{"compound": "thermal ALD of Rh on the Rh(111) surface from alternating pulses of [RhCl(CO)2]2 and Al(CH3)3", "system": "doses: 10 Pa for 2 s then 100 Pa for 10 s, with 5 s purges", "method": "a mean-field microkinetic model on RPBE//rev-vdW-DF2 (worse than guessing on published processes)", "remark": "this model missed its lab check; the model has no sink for the precursor's carbon, so any that stays limits growth; no growth of Rh, with solid C favoured; that may be false, as this functional puts deposition too far uphill", "net Rh deposition per ALD cycle at 100 °C [atoms/nm²]": 0.00, "net Rh deposition per ALD cycle at 200 °C [atoms/nm²]": 0.00, "net Rh deposition per ALD cycle at 300 °C [atoms/nm²]": 0.00, "net Rh deposition per ALD cycle at 400 °C [atoms/nm²]": 0.00}